First-principles data

At the r2SCAN+U level, Ni6O8Pt (Fm-3m, cubic) shows a bulk elastic modulus of 177 GPa.

At the r²SCAN level, Ba3N39Na6Zr26 (P3, trigonal) shows a bulk elastic modulus of 131 GPa.

According to r²SCAN, As2LaLi3 (R-3m, rhombohedral) has a bulk elastic modulus of 52 GPa.

At the r2SCAN+rVV10 level, Cs2I4Pd (P4/mmm, tetragonal) shows a bulk elastic modulus of 10 GPa.

According to r²SCAN, ordered In0.5GaAl0.5O3 (Pbcn, orthorhombic) has a bulk elastic modulus of 173 GPa.

According to r²SCAN, (H3O)LiSO4 (Pna21) has a bulk elastic modulus of 35 GPa.

At the r²SCAN level, CaHf2N2 (R-3m, rhombohedral) shows a bulk elastic modulus of 135 GPa.

At the r²SCAN level, Ga15GeIr16Os16Ti16 (I-42m, tetragonal) shows a bulk elastic modulus of 264 GPa.

At the r²SCAN level, O33Ta13 (C2/m, monoclinic) shows a bulk elastic modulus of 179 GPa.

According to r2SCAN+rVV10, As2CaSn (R-3m, rhombohedral) has a bulk elastic modulus of 64 GPa.

According to r²SCAN, C8NaSb2TaZr8 (R-3m, rhombohedral) has a bulk elastic modulus of 156 GPa.

At the r2SCAN+rVV10 level, Rh2Sr2Zn (P-3m1, trigonal) shows a bulk elastic modulus of 38 GPa.

At the r²SCAN level, α-GeTa3 shows a bulk elastic modulus of 211 GPa.

At the r²SCAN level, LiGaSiO4 (Imma) shows a bulk elastic modulus of 170 GPa.

According to r2SCAN+rVV10, Be2MgS3 (Cmc21, orthorhombic) has a bulk elastic modulus of 84 GPa.

At the r²SCAN level, Al39Sc2Ti19 (Pmmm, orthorhombic) shows a bulk elastic modulus of 113 GPa.